DFT results

a ScHf2Rh4Zn(10-10) slab [R-3m, #166] (film 6.4 angstroms in thickness) was studied in HSE12s, where its computed E_gap equals 0.0 eV. Within HSE06 hybrid DFT, a (001) film of TiPt4 (about 14 Å thick (on the ordered crystal's own axes), with Au for the outermost Pt) is found to have a computed E_gap of 0.0 eV. Within OFR2, WCrB2 [I4_1md, #109] is found to have a computed E_gap of 0.0 eV. a NiNbO4(001) slab [C2/m, #12] (film 6.1 angstroms in thickness) was studied in PBEsol+DMFT, where its computed E_gap equals 0.0 eV. Within HSEsol, La5YC3Se3 [Cm, #8] is found to have a computed E_gap of 0.7 eV. Ba2SeH2 [P-3m1, #164] was studied in HSE06 hybrid DFT, where its computed E_gap equals 2.9 eV. TiVPt6 [P4/mmm, #123] was studied in PBEsol+DMFT, where its computed E_gap equals 0.0 eV. a mu-Ta6Ni7(10-11) slab (film 8.2 angstroms in thickness) was studied in DFT (PBEsol), where its computed E_gap equals 0.0 eV. The (110) surface of HfAuCuIn [F-43m] (9.2 Å film) was studied in DFT (PBEsol), where its computed E_gap equals 0.0 eV. Mg3Ni2PdGa3 [P-6, #174] was studied in HSE06 hybrid DFT, where its computed E_gap equals 0.0 eV. Within HSE12s, TiCoNiAl5 [I4mm, #107] is found to have a computed E_gap of 0.0 eV. Within HSE06 hybrid DFT, the (101) surface of Co5Si [P4/mmm] (7.4 Å film) is found to have a computed E_gap of 0.0 eV.